Computed values

amorphous aluminum boron silicon oxide (B/(Al+B+Si) = 0.36, Si/(Al+B+Si) = 0.25) by r2SCAN+rVV10 (remark: a learned potential made the glass) => density ρ 2.318 g/cm3, Young's modulus 60.8 GPa, ⟨CN_cation⟩ 3.74, mean bond length 1.619 Å, formation energy -2.85 eV/atom
amorphous Ge68Pb14La10Ti8 oxide by r2SCAN+rVV10 (remark: a learned potential made the glass) => density ρ 4.961 g/cm3, Young's modulus 55.6 GPa, ⟨CN_cation⟩ 4.84, mean bond length 2.031 Å, formation energy -2.04 eV/atom
a-BAlSiON (21.5 at.% B, 12.6 at.% Al, 6.5 at.% Si, 49.9 at.% O and 9.5 at.% N) by r2SCAN+rVV10 (remark: a learned potential made the glass) => density ρ 2.450 g/cm3, Young's modulus 86.7 GPa, ⟨CN_cation⟩ 3.61, mean bond length 1.596 Å, formation energy -2.48 eV/atom
amorphous Si80Al14P6 oxide by r2SCAN+rVV10 (remark: a learned potential made the glass) => density ρ 2.284 g/cm3, Young's modulus 70.3 GPa, ⟨CN_cation⟩ 4.00, mean bond length 1.630 Å, formation energy -2.94 eV/atom
amorphous zinc gallium oxide (Ga/(Zn+Ga) = 0.4) by r2SCAN+rVV10 (remark: a learned potential made the glass) => density ρ 5.311 g/cm3, Young's modulus 94.6 GPa, ⟨CN_cation⟩ 4.29, mean bond length 1.941 Å, formation energy -1.75 eV/atom
amorphous Al75Hf25 oxide by r2SCAN+rVV10 (remark: a learned potential made the glass) => density ρ 5.107 g/cm3, Young's modulus 156 GPa, ⟨CN_cation⟩ 5.05, mean bond length 1.904 Å, formation energy -3.36 eV/atom
amorphous silicon strontium aluminum oxide (Sr/(Si+Sr+Al) = 0.33, Al/(Si+Sr+Al) = 0.13) by a learned potential => density ρ 3.165 g/cm3, number of atoms per unit volume 67.76 atoms/nm³, ⟨CN_cation⟩ 4.997
a-Ga–Se–S (17 at.% Ga, 52 at.% Se and 31 at.% S) by r2SCAN+rVV10 (remark: a learned potential made the glass) => density ρ 3.762 g/cm3, Young's modulus 17.6 GPa, average coordination number 2.46, mean bond length 2.316 Å, formation energy -0.192 eV/atom
amorphous zirconium titanium tantalum oxide (Ti/(Zr+Ti+Ta) = 0.25, Ta/(Zr+Ti+Ta) = 0.08) by r2SCAN+rVV10 (remark: a learned potential made the glass) => density ρ 5.468 g/cm3, Young's modulus 134 GPa, ⟨CN_cation⟩ 6.34, mean bond length 2.084 Å, formation energy -3.52 eV/atom
a-Ge–Sb–Te–Se (47 at.% Ge, 14 at.% Sb, 31 at.% Te and 8 at.% Se) by r2SCAN+rVV10 (remark: a learned potential made the glass) => density ρ 5.494 g/cm3, Young's modulus 34.7 GPa, average coordination number 3.11, mean bond length 2.641 Å, formation energy 0.0603 eV/atom
amorphous Ge50In18Te32 by r2SCAN+rVV10 (remark: a learned potential made the glass) => density ρ 5.676 g/cm3, Young's modulus 45.2 GPa, average coordination number 3.56, mean bond length 2.691 Å, formation energy -0.0181 eV/atom
amorphous Ti50Y50 by DFT (r2SCAN) (remark: a learned potential made the glass) => density ρ 4.506 g/cm3, average coordination number 11.9, mean bond length 3.254 Å, formation energy 0.221 eV/atom
a-Co–B–P (55 at.% Co, 29 at.% B and 16 at.% P) by DFT (r2SCAN) (remark: a learned potential made the glass) => density ρ 7.200 g/cm3, average coordination number 10.6, mean bond length 2.300 Å, formation energy -0.113 eV/atom
amorphous Al74Y26 oxide by r2SCAN+rVV10 (remark: a learned potential made the glass) => density ρ 3.845 g/cm3, Young's modulus 139 GPa, ⟨CN_cation⟩ 5.09, mean bond length 1.980 Å, formation energy -3.40 eV/atom
amorphous aluminum calcium boron silicon oxide (Ca/(Al+Ca+B+Si) = 0.17, B/(Al+Ca+B+Si) = 0.14, Si/(Al+Ca+B+Si) = 0.08) by r2SCAN+rVV10 (remark: a learned potential made the glass) => density ρ 2.821 g/cm3, Young's modulus 97.0 GPa, ⟨CN_cation⟩ 4.47, mean bond length 1.886 Å, formation energy -3.15 eV/atom
a-SiZrON (38.9 at.% Si, 2.9 at.% Zr, 7.6 at.% O and 50.7 at.% N) by r2SCAN+rVV10 (remark: a learned potential made the glass) => density ρ 3.179 g/cm3, Young's modulus 224 GPa, ⟨CN_cation⟩ 4.15, mean bond length 1.778 Å, formation energy -1.32 eV/atom